Simulation summary

a search for surface states (r2SCAN+rVV10) predicts that InSc3S6 in Fdd2, #43 (remark: a learned potential puts a cut that couldn't be used 0.06 J/m² lower) has a calculated part of the gap that surface states fill of 0.08 eV, a calculated reach of filled surface states into the gap of 0.05 eV and a calculated reach of empty surface states into the gap of 0.04 eV.
a search for surface states (r2SCAN) gives SrSiN2 in P21/c, #14 (face: (0 1 0)) a calculated part of the gap that surface states fill of 0.93 eV, a calculated reach of filled surface states into the gap of 0.16 eV and a calculated reach of empty surface states into the gap of 0.77 eV.
a search for surface states (r2SCAN+rVV10) predicts that Ba2Ge2Te5 in Pna21, #33 (face: (1 0 0)) has a calculated part of the gap that surface states fill of 0.04 eV, a calculated reach of filled surface states into the gap of 0.04 eV and a calculated reach of empty surface states into the gap of 0.00 eV.
a search for surface states (r2SCAN+rVV10) gives IrAgS2 in R-3m, #166 a calculated part of the gap that surface states fill of 0.24 eV, a calculated reach of filled surface states into the gap of 0.23 eV and a calculated reach of empty surface states into the gap of 0.01 eV.